When the reaction AlH(iPr-amd)* → AlH* + iPr-amd* on Cu(111) (iPr-amd: N,N'-diisopropylacetamidinate) is calculated with r²SCAN+rVV10//rev-vdW-DF2 (remark: the same calculation in rev-vdW-DF2 missed its lab check; DFT didn't follow the whole path), the reaction barrier measured from the adsorbed reactant is 1.58 eV.

When the reaction Ni(Me-amd)2* → Ni(Me-amd)* + Me-amd* on Al/Ni-terminated NiAl(110) (Me-amd: N,N'-dimethylacetamidinate) is calculated with r²SCAN+rVV10//rev-vdW-DF2 (remark: the same calculation in rev-vdW-DF2 missed its lab check; the saddle has no imaginary mode on a rigid slab), the reaction barrier measured from the adsorbed reactant is 0.49 eV and the saddle-point energy with respect to the gaseous reactant is -2.96 eV.

We ran optB88-vdW//rev-vdW-DF2 on cleavage of RhCl(PF3)* into RhCl* and PF3* on MnP-type RhSi(011) terminated by Si (axis convention b < a < c) (remark: the same calculation in rev-vdW-DF2 missed its lab check; a much lower path may exist) and found that its reaction barrier measured from the adsorbed reactant is 1.41 eV.

When SiF2I2* → SiF2I* + I* on the Si-terminated C54-TiSi2(111) surface is calculated with RPBE//rev-vdW-DF2 (remark: the reactant is unbound in this method, so this means little), the reaction barrier measured from the adsorbed reactant is 0.37 eV.

We ran optB88-vdW//rev-vdW-DF2 on the reaction cyclo[C(CHCH3)CHCHCHCH]* → cyclo[C(CHCH2)CHCHCHCH]* + H* on Mo(110) (remark: the same calculation in rev-vdW-DF2 missed its lab check) and found that its reaction barrier measured from the adsorbed reactant is 0.41 eV and its saddle-point energy with respect to the gaseous reactant is -3.09 eV.

We ran rev-vdW-DF2 on the elementary step Pt(CH2CHCH2)* → Pt(CH2CHCH)* + H* on the Si-terminated (011) surface of PtSi (axes b < a < c) (remark: this method missed its lab check; the barrier may be too low, as DFT didn't follow the whole path) and found that its reaction barrier measured from the adsorbed reactant is 1.05 eV.

We ran r²SCAN+rVV10//rev-vdW-DF2 on bond scission in CH3CH* to give CH3* and CH* on a β-Mo2N(001) slab terminated by Mo and N atoms (remark: the same calculation in rev-vdW-DF2 missed its lab check) and found that its reaction barrier measured from the adsorbed reactant is 0.66 eV.

When the reaction CCHCC* → CHC* + C2* on Ru(10-15) is calculated with r²SCAN+rVV10//rev-vdW-DF2 (remark: the same calculation in rev-vdW-DF2 missed its lab check), the reaction barrier measured from the adsorbed reactant is 0.62 eV.

When *AlCl3F → *AlCl3 + *F on the Al/Rh-terminated RhAl(110) facet is calculated with r²SCAN+rVV10//rev-vdW-DF2 (remark: the same calculation in rev-vdW-DF2 missed its lab check; only an estimate, as no saddle converged), the reaction barrier measured from the adsorbed reactant is 1.27 eV.

We ran rev-vdW-DF2 on *COOH → *CO2 + *H on the Co/Si-terminated CoSi2(110) facet (remark: this method missed its lab check) and found that its reaction barrier measured from the adsorbed reactant is 0.91 eV.

We ran optB88-vdW//rev-vdW-DF2 on the reaction Sc(acac)3* → Sc(acac)2* + acac* on Sc/Si-terminated ScSi(010) (axes c < a < b) (acac: acetylacetonate) (remark: the same calculation in rev-vdW-DF2 missed its lab check; the program warned about an electronic state) and found that its reaction barrier measured from the adsorbed reactant is 0.90 eV and its saddle-point energy with respect to the gaseous reactant is -4.94 eV.

We ran optB88-vdW//rev-vdW-DF2 on the decomposition AlCl2I* → AlClI* + Cl* over Al-terminated γ-TiAl(110) (remark: the same calculation in rev-vdW-DF2 missed its lab check) and found that its reaction barrier measured from the adsorbed reactant is 0.17 eV and its saddle-point energy with respect to the gaseous reactant is -1.92 eV.

When bond scission in Ta(CH3O)2(NH3)* to give Ta(CH3O)(NH3)* and CH3O* on the N-terminated ε-TaN(10-11) slab is calculated with r²SCAN+rVV10//rev-vdW-DF2 (remark: the same calculation in rev-vdW-DF2 missed its lab check), the reaction barrier measured from the adsorbed reactant is 0.86 eV.

We ran optB88-vdW//rev-vdW-DF2 on the cleavage of adsorbed SiHN(C(CH3)(NCH3))(CH3) into surface-bound N,N'-dimethylacetamidinate and SiH on the silicon-terminated (011) face of IrSi (axes chosen so that b < a < c) (Me-amd: N,N'-dimethylacetamidinate) (remark: the same calculation in rev-vdW-DF2 missed its lab check; the saddle has no imaginary mode on a rigid slab) and found that its reaction barrier measured from the adsorbed reactant is 0.88 eV.

When AlH(CH3)* → AlH* + CH3* on Al-terminated θ-CuAl2(001) is calculated with rev-vdW-DF2 (remark: this method missed its lab check), the reaction barrier measured from the adsorbed reactant is 0.46 eV.

When the surface reaction SiIOC(CH3)(CHC(CH3)(O))(ads) → acac(ads) + SiI(ads) on NiSi2(111) with Si termination (acac: acetylacetonate) is calculated with RPBE//rev-vdW-DF2, the reaction barrier measured from the adsorbed reactant is 0.97 eV.

We ran r²SCAN+rVV10//rev-vdW-DF2 on CCHCHC* dissociation to 2 CHC* on the Si termination of NbSi2(10-12) (remark: the same calculation in rev-vdW-DF2 missed its lab check) and found that its reaction barrier measured from the adsorbed reactant is 1.69 eV.

We ran RPBE//rev-vdW-DF2 on SiClI* → SiI* + Cl* on Ru/Si-terminated RuSi(110) with the CsCl structure and found that its reaction barrier measured from the adsorbed reactant is 0.60 eV.

When the decomposition of surface-bound CH2CHCHC to surface-bound CHCHCHC and hydrogen adatom on Ir(111) is calculated with optB88-vdW//rev-vdW-DF2 (remark: the same calculation in rev-vdW-DF2 missed its lab check), the reaction barrier measured from the adsorbed reactant is 0.62 eV.

We ran RPBE//rev-vdW-DF2 on the reaction Sc(acac)* → Sc* + acac* on Al/Sc-terminated Al3Sc(111) (acac: acetylacetonate) (remark: an earlier saddle may be higher) and found that its reaction barrier measured from the adsorbed reactant is 2.52 eV.

We ran r²SCAN+rVV10//rev-vdW-DF2 on the reaction SiClN(CH3)2* → N(CH3)2* + SiCl* on Si-terminated Mo3Si(110) (remark: the same calculation in rev-vdW-DF2 missed its lab check) and found that its reaction barrier measured from the adsorbed reactant is 0.69 eV.

We ran rev-vdW-DF2 on *Ti(NH3)Br4 → *Ti(NH3)Br3 + *Br on the N/Ti-terminated TiN(100) facet (remark: this method missed its lab check) and found that its reaction barrier measured from the adsorbed reactant is 0.75 eV.

When the reaction Co(Me-amd)2* → Co(CH3NC(CH3)NCH2)(Me-amd)* + H* on Co/Si-terminated CoSi(100) precovered with 6.4 Cl per nm² (1.56 nm² cell, Me-amd: N,N'-dimethylacetamidinate) is calculated with optB88-vdW//rev-vdW-DF2 (remark: the same calculation in rev-vdW-DF2 missed its lab check on clean surfaces' barriers), the reaction barrier measured from the adsorbed reactant is 1.26 eV and the saddle-point energy with respect to the gaseous reactant is -1.38 eV.

We ran r²SCAN+rVV10//rev-vdW-DF2 on Al(CH3)2F* → Al(CH3)F* + CH3* on Al-terminated Al3Ti(110) (remark: the same calculation in rev-vdW-DF2 missed its lab check; the top lies below the separated reactants or products) and found that its reaction barrier measured from the adsorbed reactant is 0.03 eV and its saddle-point energy with respect to the gaseous reactant is -1.53 eV.